DFT results

- C14H14B2CuN2O8S4 in P-1: r2SCAN+rVV10 shifted to the HSE06 gap calculated E_onset − E_g 0.96 eV, direct absorption edge (α = 10 μm⁻¹) 3.44 eV, α_direct at λ = 589 nm 0.00 per μm, ideal solar cell efficiency η (thickness L = 0.5 μm, direct absorption) 6.5 %